Calculations on BaY2S3 (P-3m1) with DFT-PBEsol yield an elastic constant C33 of 127.2 GPa, an elastic constant C44 of 67.40 GPa, a Drude plasma energy (mean over directions) of 4.559 eV, a Drude plasma energy (in the basal plane) of 4.856 eV, a Drude plasma energy (along c) of 3.899 eV and a resistivity times mean free path, ρλ (mean over directions) of 17.73 10⁻¹⁶ Ω m².

Calculations on NbTaS3Te (P3m1) with rVV10 yield an elastic constant C33 of 58.36 GPa, an elastic constant C44 of 3.39 GPa and a Poisson's ratio (Hill average) of 0.335.

With DFT-PBEsol, we obtain for the lithium silver lead chloride LiAgPb2Cl6 (R3) an elastic constant C33 of 27.48 GPa, an elastic constant C44 of 7.48 GPa, a Poisson's ratio (Hill average) of 0.390, a longitudinal speed of sound in a polycrystal of 2.673 km/s, a transverse speed of sound in a polycrystal of 1.136 km/s and an elastic Debye temperature of 129.7 K.

With DFT-PBEsol, we obtain for intermetallic La5YAu4Li2 (I4mm) an elastic constant C33 of 52.46 GPa, an elastic constant C44 of 18.91 GPa, a Poisson's ratio (Hill average) of 0.339, a longitudinal speed of sound in a polycrystal of 2.854 km/s, a transverse speed of sound in a polycrystal of 1.409 km/s and an elastic Debye temperature of 158.8 K.

With PBEsol0, we obtain for the cadmium mercury zinc sulfide Cd2Hg2ZnS5 (I-4m2) an elastic constant C33 of 86.85 GPa, an elastic constant C44 of 29.75 GPa, a Poisson's ratio (Hill average) of 0.364, a longitudinal speed of sound in a polycrystal of 4.023 km/s, a transverse speed of sound in a polycrystal of 1.863 km/s and an elastic Debye temperature of 217.9 K.

Calculations on the barium scandium oxide Ba2Sc2O5 (P4/mmm) with DFT-PBEsol yield an elastic constant C33 of 161.5 GPa, an elastic constant C44 of 51.96 GPa and a Poisson's ratio (Hill average) of 0.321.

With rVV10, we obtain for the mercury phosphide HgP2 (P-3m1) an elastic constant C33 of 33.43 GPa, an elastic constant C44 of 2.26 GPa and a Poisson's ratio (Hill average) of 0.308.

With DFT-PBEsol, we obtain for the radium nickel bromide RaNiBr6 (R-3m) an elastic constant C33 of 57.34 GPa, an elastic constant C44 of 9.23 GPa, a Poisson's ratio (Hill average) of 0.330, a longitudinal speed of sound in a polycrystal of 2.594 km/s, a transverse speed of sound in a polycrystal of 1.307 km/s and an elastic Debye temperature of 143.7 K.

Calculations on Au3BiS4 (I-42m) with DFT-PBEsol yield an elastic constant C33 of 82.04 GPa, an elastic constant C44 of 13.91 GPa, a Poisson's ratio (Hill average) of 0.443, a longitudinal speed of sound in a polycrystal of 3.312 km/s, a transverse speed of sound in a polycrystal of 1.058 km/s and an elastic Debye temperature of 124.9 K.

Calculations on RbKMgH4 (I4mm) with DFT-PBEsol yield an elastic constant C33 of 37.26 GPa, an elastic constant C44 of 12.11 GPa, a Poisson's ratio (Hill average) of 0.205, a longitudinal speed of sound in a polycrystal of 4.434 km/s, a transverse speed of sound in a polycrystal of 2.701 km/s and an elastic Debye temperature of 351.5 K.

With DFT-PBEsol, we obtain for intermetallic Ta4CuGa (I422) an elastic constant C33 of 362.8 GPa, an elastic constant C44 of 127.4 GPa, a Poisson's ratio (Hill average) of 0.276, a longitudinal speed of sound in a polycrystal of 4.932 km/s, a transverse speed of sound in a polycrystal of 2.743 km/s and an elastic Debye temperature of 360.4 K.

With DFT-PBEsol, we obtain for Ca2Sn2AsP (P4mm) an elastic constant C33 of 103.4 GPa, an elastic constant C44 of 21.65 GPa, a Drude plasma energy (mean over directions) of 4.365 eV, a Drude plasma energy (in the basal plane) of 5.145 eV, a Drude plasma energy (along c) of 2.055 eV and a resistivity times mean free path, ρλ (mean over directions) of 24.82 10⁻¹⁶ Ω m².

Calculations on Ta4SnC2P (P-6m2) with DFT-PBEsol yield an elastic constant C33 of 328.0 GPa, an elastic constant C44 of 129.7 GPa, a Poisson's ratio (Hill average) of 0.289, a longitudinal speed of sound in a polycrystal of 5.204 km/s, a transverse speed of sound in a polycrystal of 2.836 km/s and an elastic Debye temperature of 387.7 K.

With DFT-PBEsol, we obtain for intermetallic TaTi2Ru3 (P4/mmm) an elastic constant C33 of 402.5 GPa, an elastic constant C44 of 95.83 GPa, a Poisson's ratio (Hill average) of 0.315, a longitudinal speed of sound in a polycrystal of 5.884 km/s, a transverse speed of sound in a polycrystal of 3.057 km/s and an elastic Debye temperature of 417.0 K.

With DFT-PBEsol, we obtain for the tantalum tungsten molybdenum phosphide TaW2MoP4 (P3m1) an elastic constant C33 of 501.3 GPa, an elastic constant C44 of 198.3 GPa, a Poisson's ratio (Hill average) of 0.254, a longitudinal speed of sound in a polycrystal of 6.261 km/s, a transverse speed of sound in a polycrystal of 3.598 km/s and an elastic Debye temperature of 487.8 K.

With B3LYP, we obtain for SrInO6I (P312) an elastic constant C33 of 93.05 GPa, an elastic constant C44 of 35.01 GPa, a Poisson's ratio (Hill average) of 0.292, a longitudinal speed of sound in a polycrystal of 5.208 km/s, a transverse speed of sound in a polycrystal of 2.823 km/s and an elastic Debye temperature of 378.3 K.